Simulation summary

formula & theory & net change in energy since the start [eV] \\
\hline
Si: silicon with 1 Au, 2 C and 2 H added, and 2 Si removed, structure 77cda6 & PBEsol & 0.69 \\
HfO2: monoclinic HfO2 with 2 N added and 1 O removed, in charge state −2, structure e32e8a & PBEsol & -2.25 \\